crystal  symmetry  case  method  remark  lowest zone-centre optic mode frequency (negative when imaginary) [cm⁻¹]
Pt5Ag  Cmmm, No. 65  -  SevenNet-l3i5 (machine-learned potential)  -  83.15
Ag2Zn2F7  C2/m, No. 12  -  SevenNet-l3i5 (machine-learned potential)  doubtful: it relaxed to a cell whose proportions differ from the given one's by over 8%  42.87
MnPtPd2  P4/mmm  -  r2SCAN meta-GGA  -  127.8
Ti3Pd13  P-6m2  -  EAM (force field)  -  54.35
Cd3MnS3Se  Amm2, No. 38  -  MACE-MPA-0+D3(BJ) (machine-learned potential)  -  28.08
HgMg4SSe4  R3m, No. 160  -  PET-MAD-S 1.6 (machine-learned potential)  -  24.72
C2Cl16Si6  P-1, No. 2  at p = 1.5 GPa  r2SCAN+D3(BJ)  -  35.56
Hf6NiPt  Pm-3, No. 200  -  PET-OMat-S (machine-learned potential)  -  55.26
LaTaP2  R-3m, No. 166  -  DFT (PBEsol)  -  101.8
Mn3Au5  P4/mmm  -  PET-OMat-S (machine-learned potential)  -  49.08
AuGaS2  P42/m  -  PET-OMat-S (machine-learned potential)  -  47.72
lutetium hafnate  C2/m, No. 12  -  MACE-MPA-0 (machine-learned potential)  -  67.39
Be4MgTe5  I-4m2, No. 119  -  PET-OMat-S+D3(BJ) (machine-learned potential)  -  46.69
V7Ag  Im-3m, No. 229  -  HSE06 hybrid DFT  -  84.99
Ir2PbGa2  P63/mmc, No. 194  -  DFT (PBEsol)  -  51.68
LiMg2AlSe4  I-4, No. 82  -  SevenNet-l3i5 (machine-learned potential)  -  74.98
SnPdTe3Se  P3m1, No. 156  -  PET-OMAD-S (machine-learned potential)  -  42.11
In3S4  C2/m, No. 12  -  PET-OMat-S (machine-learned potential)  -  55.84
PtPd3Ni2Si3  Amm2, No. 38  -  PET-OMat-S (machine-learned potential)  -  87.16
Pb4HfZr3S12  Pm  -  MACE-MPA-0 (machine-learned potential)  -  24.47
LuCu5  F-43m, No. 216  lattice parameters set to UCu5 values  DFT (PBEsol)  -  99.01
MgIr2Ga2  P4/mbm, No. 127  -  MACE-MPA-0 (machine-learned potential)  -  24.93
Li7Pt2  P-31m, No. 162  -  MACE-MPA-0 (machine-learned potential)  -  58.35
Cs3H2F  P-3m1, No. 164  -  PET-MAD-S 1.6 (machine-learned potential)  -  37.70